Simulation summary

Within r2SCAN+U, NaMo2P3O12 (C2, monoclinic) is found to have an average Bader charge of Na of 0.91 e, an average Bader charge of Mo of 2.55 e, an average Bader charge of P of 3.91 e and an average Bader charge of O of -1.48 e.